Computed values

Crystal & Symmetry & Case & Functional & Result \\
\hline
YZnAl & P6_3/mmc & (10-10) facet, terminated by ZnAl over 2 Y & r2SCAN & surface formation energy 1.70 J/m² \\
BaBe2Si2O7 & Pmn2_1 & antisite silicon on the beryllium sublattice (SiBe) & DD-RSH-CAM & E(2+/0) - E_VBM 6.89 eV; E_CBM - E(2+/0) 2.98 eV; E(0/2−) - E_VBM 8.26 eV; E_CBM - E(0/2−) 1.60 eV \\
perovskite YTiO3 & - & - & r2SCAN+U & E_above_hull 0.0 meV per atom; D_calc 5.28 g/cm3 \\
CdMoTeO6 & P-421m & interstitial H & r2SCAN+rVV10 with HSE06 band edges & E(+/0) - E_VBM 3.06 eV; E_CBM - E(+/0) 1.27 eV; E(0/−) - E_VBM 4.32 eV; E_CBM - E(0/−) 0.01 eV \\